r2SCAN gives WTiO5 in Pm (remark: doubtful: it includes the strain energy of another functional's geometry) a formation energy of -2.61 eV/atom.

PBE+SOC gives GeSc2Se2Te2 in I-4m2 (remark: doubtful: it includes the strain energy of another functional's geometry) a formation energy of -0.99 eV/atom.

PBE predicts that Hg2MgTe3 in Imm2 has a formation energy of -0.39 eV/atom.

PET-MAD-S 1.6 (machine-learned potential) gives Zn2SeTe in P3m1 a formation energy of -0.70 eV/atom.

PBE gives La2TiGaO6 in P4/mmm (remark: doubtful: it includes the strain energy of another functional's geometry) a formation energy of -2.83 eV/atom.

r2SCAN predicts that AgRbCl2 in P-3m1 (remark: doubtful: it includes the strain energy of another functional's geometry) has a formation energy of -1.36 eV/atom.

rev-vdW-DF2 predicts that GeSb2S4 in R-3m has a formation energy of -0.14 eV/atom.

r2SCAN+SOC predicts that Al6Cu5Ir in Pmmm (remark: doubtful: it includes the strain energy of another functional's geometry) has a formation energy of -0.35 eV/atom.